Lu2YN3 [Immm], (103) surface / r2SCAN / ionisation energy 3.26 eV